Crystal	Case	Method	Remark	Result
aqueous Si-Si cleavage reaction between HF and the Si(SiH3)(OH)F-SiH3 cluster model of silicon	associative pathway, 3 additional explicit waters, etchant concentration 1 mol/L	B3LYP-D4/C-PCM	this method missed its lab check	Gibbs energy change at 25 °C on going from the structure at the foot of the ωB97M-V barrier to the one at its top 95.9 kJ/mol
gas-phase reaction V(NEt2)4 + NH3 → V(NH2)(NEt2)3 + HNEt2	-	PBE0-D3(BJ)	not checked against measurements	reaction enthalpy at 298 K 12.4 kJ/mol; entropy of reaction at 298 K and 1 bar 45 J/(mol K)